Simulation summary

At the r2SCAN+rVV10 level, a surface O atom (bonded to O and 3 Hf; 4.6 Å below the adsorbate-free surface's top heavy atom; one of 2 alike) beside reacted XeF2 (split into Xe (with no bond to the surface) and 2 × F (on Hf)) on amorphous HfO2 with a surface OH density of 6.7 nm⁻² (coverage 0.84 per nm²) (remark: one small patch, and a learned potential made the glass; other products may be lower) shows an O–O bond length of 1.46 Å, a distance from O to its nearest bonded Hf neighbour of 2.26 Å and a length of the longest oxygen–hafnium bond of 2.47 Å.
According to r2SCAN, an O_i center in Ga1 In1 O4 Zn1 (space group P2/m) (Ga and Zn ordered in rows, charge 0, C1 but nearly Cs symmetry) has an O–O bond length at the defect of 1.447 Å and a total spin moment m_spin of 0 μB.
According to r2SCAN+rVV10, an O atom (in O2; bonded to O, and to 2 Ir of the surface) of reacted O3 (split into O2 (on Ir) and O (on Ir)) on Ir(111)-(2×2) with 0.25 ML of O in fcc sites (coverage 0.98 per nm²) (remark: other products may be lower) has an O–O bond length of 1.42 Å, an O–Ir bond length to the surface of 2.14 Å and a height relative to the topmost heavy atom of the surface before adsorption of 0.5 Å.
According to HSE06 at r2SCAN's lattice, the As_Si–O_i complex in quartz (SiO2) (space group P3221) (charge +1, C1 symmetry) has an O–O bond length at the defect of 1.436 Å.
According to r2SCAN+rVV10, an O atom (in C9H17N2O3Zr; bonded to O and C; one of 2 alike) of the adsorbed product of the step O-Zr(C5H5)(NMe2)2* + O3 → O-Zr(NMe2)2(C5H5O3)* (earlier: ZrCp(NMe2)3 binds at O-H and loses NMe2 as HNMe2) on (-111)-oriented monoclinic ZrO2 after surface hydroxylation (4.5 × 10¹⁴ OH/cm² in bridging sites) (coverage 0.75 per nm²) (remark: the product may have lower forms) has an O–O bond length of 1.43 Å, an interatomic distance between bonded O and C atoms of 1.44 Å and a height relative to the topmost heavy atom of the surface before adsorption of 4.6 Å.
According to PBEsol at r2SCAN's lattice, Zr on In's site next to interstitial O in bixbyite In2O3 (space group Ia-3) (charge +1, C1 symmetry) has an O–O bond length at the defect of 1.464 Å.
At the r2SCAN+rVV10 level, an O atom (bonded to O, and to Ta of the surface; one of 2 alike) of intact adsorbed O2 on bare cubic TaN(100), distorted (coverage 0.65 per nm²) (remark: the thin slab distorts; the surface is metastable, as it has a lower form; at best metastable, as a reacted form is lower) shows an O–O bond length of 1.46 Å, an O–Ta bond length to the surface of 1.98 Å and a height relative to the topmost heavy atom of the surface before adsorption of 1.4 Å.
According to r2SCAN, an O_i center in corundum (Al2O3) (charge 0, C2 symmetry) has an O–O bond length at the defect of 1.462 Å and a total spin moment m_spin of 0 μB.